Calculated properties

| Formula | Symmetry | System | Theory | Remark | Result | experiment |
|---|---|---|---|---|---|---|
| B2 TcV | - | (110) face, thickness t = 8.5 Å | PBEsol | - | WF 4.8 eV | - |
| monoclinic HfO2 | P21/c | (110) face, thickness t = 10.8 Å | LDA | - | electron affinity 2.4 eV | HfO2 (phase not stated): electron affinity = 2.7 eV |
| NiTaSi | Pnma | neutral antisite Si on the Ni sublattice, relative to the pure elements, supercell of 24 atoms | LDA | doubtful: it includes the strain energy of another functional's geometry | defect formation enthalpy ΔH_f 1.1 eV | - |
| MgO | Fm-3m | Au-on-Mg substitution, 1 out of 16 | SevenNet-0+D3(BJ) (machine-learned potential) | - | ΔE_sub 6.9 eV | - |
| Nb5SiAs2 | C2/c | - | r2SCAN | - | lattice parameter a 11.31 Å; unit-cell edge length b 10.08 Å; lattice constant c 5.124 Å | - |
| AgPd2Sr5 | Fmmm | neutral interstitial Sr, 32-atom supercell | r2SCAN | - | maximum atomic displacement in the host lattice 0.739 Å | - |
| InNiRbCl6 | P312 | (11-20) face, thickness t = 12.7 Å | MACE-MPA-0 (machine-learned potential) | - | γ_surf 0.1 J/m² | - |
| WIrCo2 | Cmcm | (110) surface, 9.1 Å film | PBEsol+DMFT | - | max. long-lived d moment (PM state) 0.636 Bohr magnetons; max. d-shell μ_inst 1.560 Bohr magnetons; QP mass enhancement 1.716 | - |
| Hg3Cs2Se4 | C2/m | neutral interstitial Cs, 36-atom supercell | LDA | doubtful: the moment doesn't fit the electron count, so bands are partly filled on this k-mesh | net spin magnetisation per cell 0.649 Bohr magnetons; maximum local spin moment 0.152 Bohr magnetons | - |
| Nb3PdS6 | R-3 | (11-20) surface, 8.7 Å film | r2SCAN+D3(BJ) | - | density of states N(E) averaged over approximately E_F ± 0.2 eV 0.365 states/eV per atom | - |
| GaZn2Y3 | C2/m | - | PBEsol | - | Θ_D (elastic) 302.9 K | - |
| Au2AgIn2Sn | P-4m2 | Pd substituting for Sn, 1 in 4 | r2SCAN | doubtful | ΔE_sub -0.1 eV | - |